rev-vdW-DF2 predicts that cubic YB6 (yttrium hexaboride) (Pm-3m) has a single-crystal elastic constant C12 of 31.3 GPa and a single-crystal elastic constant C13 of 31.3 GPa.